* PrNiGe (Pnma, No. 62): r2SCAN meta-GGA (remark: metallic, and in good metals electrons carry most of the heat) electronic thermal conductivity by Wiedemann Franz at 300 K 6.0 W/(m K), bulk over shear modulus 1.85, longitudinal sound speed 3.95 km/s, transverse sound speed 2.21 km/s, mean sound speed 2.46 km/s, Debye temperature 273 K, minimum lattice thermal conductivity 0.65 W/(m K)
* Pd5PtAs (P4/mmm, No. 123): r2SCAN meta-GGA (remark: metallic, and in good metals electrons carry most of the heat) electronic thermal conductivity by Wiedemann Franz at 300 K 63 W/(m K), bulk over shear modulus 3.43, longitudinal sound speed 4.54 km/s, transverse sound speed 2.08 km/s, mean sound speed 2.34 km/s, Debye temperature 279 K, minimum lattice thermal conductivity 0.77 W/(m K)
* ScMgInGa (Pmmm, No. 47): r2SCAN meta-GGA (remark: metallic, and in good metals electrons carry most of the heat) electronic thermal conductivity by Wiedemann Franz at 300 K 78 W/(m K), bulk over shear modulus 1.32, longitudinal sound speed 5.10 km/s, transverse sound speed 3.13 km/s, mean sound speed 3.46 km/s, Debye temperature 380 K, minimum lattice thermal conductivity 0.86 W/(m K)
* FeCo3 (Fm-3m): r2SCAN meta-GGA (remark: metallic, and in good metals electrons carry most of the heat) electronic thermal conductivity by Wiedemann Franz at 300 K (PBEsol) 200 W/(m K), bulk over shear modulus 1.98, longitudinal sound speed 6.28 km/s, transverse sound speed 3.45 km/s, mean sound speed 3.85 km/s, Debye temperature 512 K, minimum lattice thermal conductivity 1.5 W/(m K)
* Ca3Al2Ge2 (Immm, No. 71): r2SCAN meta-GGA (remark: metallic, and in good metals electrons carry most of the heat) electronic thermal conductivity by Wiedemann Franz at 300 K 15 W/(m K), bulk over shear modulus 1.35, longitudinal sound speed 5.75 km/s, transverse sound speed 3.51 km/s, mean sound speed 3.87 km/s, Debye temperature 396 K, minimum lattice thermal conductivity 0.84 W/(m K)
* Ti4NbN4 (I4/m, No. 87): r2SCAN meta-GGA (remark: metallic, and in good metals electrons carry most of the heat) electronic thermal conductivity by Wiedemann Franz at 300 K 19 W/(m K), bulk over shear modulus 1.71, longitudinal sound speed 8.93 km/s, transverse sound speed 5.12 km/s, mean sound speed 5.69 km/s, Debye temperature 769 K, minimum lattice thermal conductivity 2.2 W/(m K)
* SrPd2Ga5 (Immm, No. 71): r2SCAN meta-GGA (remark: metallic, and in good metals electrons carry most of the heat) electronic thermal conductivity by Wiedemann Franz at 300 K 31 W/(m K), bulk over shear modulus 2.11, longitudinal sound speed 4.24 km/s, transverse sound speed 2.28 km/s, mean sound speed 2.55 km/s, Debye temperature 286 K, minimum lattice thermal conductivity 0.69 W/(m K)
* Sr3CaMg2 (P4/mmm, No. 123): r2SCAN meta-GGA (remark: metallic, and in good metals electrons carry most of the heat) electronic thermal conductivity by Wiedemann Franz at 300 K 31 W/(m K), bulk over shear modulus 1.67, longitudinal sound speed 3.68 km/s, transverse sound speed 2.12 km/s, mean sound speed 2.36 km/s, Debye temperature 203 K, minimum lattice thermal conductivity 0.37 W/(m K)
* MgZrRuRh (F-43m, No. 216): r2SCAN meta-GGA (remark: metallic, and in good metals electrons carry most of the heat) electronic thermal conductivity by Wiedemann Franz at 300 K 73 W/(m K), bulk over shear modulus 2.24, longitudinal sound speed 5.61 km/s, transverse sound speed 2.97 km/s, mean sound speed 3.32 km/s, Debye temperature 391 K, minimum lattice thermal conductivity 1.0 W/(m K)
* MgCu2-type ZrW2: r2SCAN meta-GGA (remark: metallic, and in good metals electrons carry most of the heat) electronic thermal conductivity by Wiedemann Franz at 300 K 64 W/(m K), bulk over shear modulus 2.39, longitudinal sound speed 5.02 km/s, transverse sound speed 2.60 km/s, mean sound speed 2.91 km/s, Debye temperature 328 K, minimum lattice thermal conductivity 0.81 W/(m K)
* CaYSi2 (Amm2): r2SCAN meta-GGA (remark: metallic, and in good metals electrons carry most of the heat) electronic thermal conductivity by Wiedemann Franz at 300 K 19 W/(m K), bulk over shear modulus 1.35, longitudinal sound speed 6.57 km/s, transverse sound speed 4.01 km/s, mean sound speed 4.43 km/s, Debye temperature 467 K, minimum lattice thermal conductivity 1.0 W/(m K)
* TiB (Cmcm): r2SCAN meta-GGA (remark: metallic, and in good metals electrons carry most of the heat) electronic thermal conductivity by Wiedemann Franz at 300 K 49 W/(m K), bulk over shear modulus 1.06, longitudinal sound speed 10.3 km/s, transverse sound speed 6.63 km/s, mean sound speed 7.28 km/s, Debye temperature 987 K, minimum lattice thermal conductivity 2.7 W/(m K); vs expt.: TiB (Pnma): Debye temperature 662 K (calorimetric, traces of TiB2, low-temperature specific heat)